DFT results

## Ca4SbPO in I4mm
r²SCAN results
phonon free energy F_ph(50 K): 36 meV/atom
phonon free energy F_ph(100 K): 33 meV/atom
phonon free energy F_ph(200 K): 16 meV/atom
phonon free energy F_ph(298 K): -12 meV/atom
phonon free energy F_ph(600 K): -137 meV/atom
phonon free energy F_ph(1000 K): -363 meV/atom